First-principles data

trigonal CsPd3Rh3Te12 (P-31m), (0001) face, slab: large by DFT (r2SCAN) => DFT-r2SCAN OH adsorption energy 0.52 eV, DFT-r2SCAN OOH adsorption energy 3.64 eV, adsorption energy of OH relative to that of OOH at the r²SCAN level -3.12 eV
monoclinic O5TaV (P2_1/c), (100) face by r²SCAN+U+rVV10 => VBM depth below vacuum 9.16 eV
wurtzite magnesium selenide (P6_3mc) by r²SCAN+rVV10 => theoretical density 3.29 g/cm³, energy above the lowest-energy combination of other phases 19 meV per atom, energy of cohesion 3.71 eV per atom; vs observed: MgSe (phase not stated): cohesive energy 662 kJ/mol (heats of formation); MgSe (rock salt, Fm-3m): density 4.2 g/cm³
tetragonal AlMn8N16Si7 (I-4) by DFT (r2SCAN) => cell volume per atom 10.6 A^3/atom